First-principles data

According to r2SCAN+U, Na₂CePuBr₈ [P2/m, #10] has a sizes of spin moments (with spin-orbit coupling, Ce) of 0.98 μB and a sizes of spin moments (with spin-orbit coupling, Pu) of 4.63 μB. According to r2SCAN+U+rVV10, Fr₂MoBr₆ [Fm-3m, #225] has a sizes of spin moments (with spin-orbit coupling, Mo) of 1.62 μB and a net spin moment (with spin-orbit coupling) of 2.00 μB per formula unit.